Computed values

Calculations on a (11-20)-oriented surface of Fe1 Ni3 (R-3m) (3.7 Å thick) with GGA-PBEsol yield a mean distance to the nearest neighbour of 2.333 Å, a distance between the film's outermost nuclei of 2.356 Å and a shortest distance between two atoms of 2.274 Å.

With r²SCAN, we obtain for a (110)-oriented surface of Ag1 In1 La1 Mg1 (F-43m) (10.3 Å thick) a mean distance to the nearest neighbour of 3.033 Å, a distance between the film's outermost nuclei of 8.434 Å and a shortest distance between two atoms of 2.985 Å.

Calculations on a 2D sheet of Bi2 Po1 Se2 (R3m) (2 ML) with r2SCAN+D3(BJ) yield a mean distance to the nearest neighbour of 3.003 Å, a height between the outermost atoms of 17.17 Å and a mean spacing of the layers of 10.03 Å.

With GGA-PBEsol, we obtain for a (010) thin film of B2 Ca1 Ir2 (thickness of about 9 Å, with substitution of the outermost Ca by Mg) a mean distance to the nearest neighbour of 2.162 Å, a height between the outermost atoms of 7.530 Å and a distance from a replaced site to the nearest atom of the rest of the film of 2.763 Å.